r2SCAN with semicore states run on amorphous In-Ga-Zn oxide (In:Ga:Zn = 4:2:3), O atom (bonded to 2 In, 1 Ga and 1 Zn at 1.88 to 2.37 Å), defect-free, quenched sample 3 (remark: such values missed their lab check; a learned potential made the glass) finished: NQCC C_Q for ¹⁷O = -2.09 MHz
HSE06 on r2SCAN+rVV10 geometries run on N in place of O at the 180° domain wall on (010) in polar orthorhombic (Pca21) Hf0.5Zr0.5O2, with the tetragonal pattern kept and the polar layers in register, cations ordered in planes that alternate along c, at -2% biaxial strain across the polar axis, charge -1, defect at (0.25, 0.75, 0.25) of the non-polar parent's cell, 3-fold O site, one defect per 53 Å² of wall, wall moving with oxygen staying in its cation tetrahedron (remark: not checked against measurements) finished: ΔE‡ for motion of the undefected domain wall, same area of wall = 0.098 eV
r2SCAN+rVV10 run on AlCl3 adsorbed on GaN(10-10), with one NH2 on each top Ga and one H on each top N, coverage 1.01 per nm², intact finished: net Bader charge of the adsorbate = 0.03 e, vacuum level shift ΔE_vac due to adsorption = 1.92 eV
RPBE//rev-vdW-DF2 run on reaction Cu(iPr-amd)* + O* → Cu* + CH3CH(CH3)NC(CH3)(O)NCH(CH3)CH3* on Cu(111), iPr-amd: N,N'-diisopropylacetamidinate finished: E_TS − E_IS, with the reactants adsorbed separately as the initial state = 2.26 eV